When Pb2ZrSnO6 (lead zirconium tin oxide) (I4mm, #107) is calculated with SevenNet-l3i5 (machine-learned potential) (remark: without LO-TO splitting), the top zone-centre optical mode is 746 cm^-1.